Simulation summary

MACE-MPA-0 (machine-learned potential) predicts that LiNbRhAl in F-43m has an isotropic shear modulus μ (Hill approximation) of 93.78 GPa, a polycrystalline Young's modulus (Hill) of 236.4 GPa, a c11 of 246.3 GPa, a c12 of 123.4 GPa, a c44 of 124.5 GPa and a Hill-averaged Poisson ratio of 0.260.